Calculated properties

- monoclinic MgZnHgCl6 (space group Cm, #8): r2SCANh (remark: doubtful: it includes the strain energy of another functional's geometry) mixing energy relative to MgHg2Cl6 and MgZn2Cl6 in the C2/m structure 7.784 meV per atom